At the GGA-PBE level, Sr2F3Cl (R3m) (remark: doubtful) shows a hole effective mass (harmonic mean over directions) of 2.851 mₑ.